Computed values

Crystal, Space group, System, Theory, Remark, Surface energy γ [J/m2], experiment
(001)-oriented Ga1 Ir1 Y1 surface, Pnma, 3.8 Å thick film, r2SCAN meta-GGA, -, 1.32, -
(010)-oriented Ag1 Nb1 Rb2 S4 surface, Fddd, 6.8 Å thick film, PET-MAD-S 1.6 (machine-learned potential), -, 0.22, -
aragonite (CaCO3), -, "(001) surface plane, 7.9 Å thick film", DFT (PBEsol), -, 0.63, "CaCO3 (R-3c): surface energy = 0.23 J/m² (single crystal, 298 K)"
PtAl3, Pnma, "(100) surface, 6.8 Å film", MACE-MPA-0 (machine-learned potential), -, 1.23, -
Y2ScZr3N6, C2/m, "(010) surface, 9.8 Å film", HSE06 hybrid DFT, doubtful: it includes the strain energy of another functional's geometry, 2.55, -
(100)-oriented In1 La2 Pd2 surface, P4/mbm, 3.9 Å thick film, MACE-MPA-0 (machine-learned potential), -, 0.91, -
Sc3SbSe2, C2/c, "(010) surface, 5.9 Å film", MACE-MPA-0 (machine-learned potential), -, 0.77, -
YFePdSi2, I-4m2, "(100) surface, 11.8 Å film", DFT-LDA, doubtful: it includes the strain energy of another functional's geometry, 2.30, -
(010)-oriented Cs1 H5 K4 surface, C2/m, 8.1 Å thick film, r2SCAN+SOC, -, 0.29, -
(110)-oriented Co2 Ni3 surface, I4/mmm, 6.9 Å thick film, r2SCAN meta-GGA, doubtful: it includes the strain energy of another functional's geometry, 2.53, -
(010)-oriented Ag2 Br1 Cl1 surface, Fmm2, 11.8 Å thick film, MACE-MPA-0 (machine-learned potential), -, 0.07, -
(10-10)-oriented Sc1 Zr8 surface, P6/mmm, 7.4 Å thick film, PET-MAD-S 1.6 (machine-learned potential), -, 2.00, -
(001)-oriented O4 Si1 Ti1 surface, P2_1/c, 9.5 Å thick film, MACE-MPA-0 (machine-learned potential), -, 0.98, -
(001)-oriented Ba2 P1 surface, Fd-3m, 16.4 Å thick film, PET-OMAD-S (machine-learned potential), -, 0.23, -
(110)-oriented Ag2 Ba1 Se2 Si1 Te2 surface, Fmm2, 3.6 Å thick film, HSE06 hybrid DFT, -, 0.20, -
MgCdS2, P-4m2, "(100) surface, 18.3 Å film", r2SCAN+D4, -, 0.66, -
(110)-oriented Mg3 Sn1 Zn2 surface, P4/mmm, 11.7 Å thick film, r2SCAN+SOC, doubtful: it includes the strain energy of another functional's geometry, 0.66, -
(311)-oriented cubic CaF2 surface, -, 9.8 Å thick film, DFT (PBEsol), -, 0.95, CaF2 (Fm-3m): surface energy = 0.45 J/m² (experimental)
(001)-oriented Ca3 N3 V1 surface, Cmcm, 5.0 Å thick film, r2SCAN meta-GGA, -, 0.88, -
(11-20)-oriented Ba1 Sr1 Te2 surface, R3m, 7.0 Å thick film, r2SCAN meta-GGA, -, 0.56, -
(010)-oriented Al3 Ta1 Ti2 surface, Cmmm, 17.8 Å thick film, r2SCAN+SOC, -, 1.71, -
(100)-oriented Ni5 Pt2 surface, C2/m, 7.9 Å thick film, MACE-MPA-0 (machine-learned potential), -, 2.43, -
(110)-oriented F8 Ni1 Y2 surface, C2/m, 11.0 Å thick film, PBEsol+U, doubtful: it includes the strain energy of another functional's geometry, 1.09, -
(11-20)-oriented Bi2 Ca1 O6 surface, P-31m, 11.1 Å thick film, DFT-LDA, doubtful: it includes the strain energy of another functional's geometry, 1.26, -